DFT results

compound	symmetry	theory	remark	formation energy from the elements [eV/atom]
trigonal Ga2AlPN2	P3m1, #156	WC	doubtful: it includes the strain energy of another functional's geometry	-0.39
orthorhombic LaBiAl2O6	Imm2, #44	GGA-PBEsol	-	-2.78
cubic Mn3Cu	Pm-3m, #221	optB88-vdW	doubtful: it includes the strain energy of another functional's geometry	0.24
Y2CN2O2	P-3m1	GGA-PBEsol	-	-2.27
trigonal MgSnS2	P3m1, #156	GGA-PBEsol	-	-0.87
rhombohedral K3Sc2AlSb3H3	R3, #146	r2SCAN+SOC	-	-0.55
tetragonal Ti4IrPd	P4/mmm, #123	r2SCAN meta-GGA	-	-0.62
trigonal ordered InP0.25Sb0.75	P3m1, #156	mBEEF	-	-0.17
tetragonal K2YbCl4	I4/mmm, #139	r2SCAN+SOC	doubtful: it includes the strain energy of another functional's geometry	-2.36
tetragonal RbCsCaH4	I4mm, #107	RPA@r2SCAN	-	-0.44
trigonal Hg3Zn3Se5Te	P3m1, #156	GGA-PBEsol	-	-0.36
hexagonal Zr5Zn	P-62m, #189	OFR2	-	-0.02
monoclinic AgSr2Br5	C2/c, #15	r2SCAN+rVV10+SOC	doubtful: it includes the strain energy of another functional's geometry	-2.12
monoclinic NbWRuC3	Cm, #8	GGA-PBEsol	-	-0.06
rhombohedral SrAlB2O6	R-3, #148	HSE06 hybrid DFT	-	-2.55
monoclinic Ga4AlAs2Sb3	Cm, #8	DFT-LDA	-	-0.22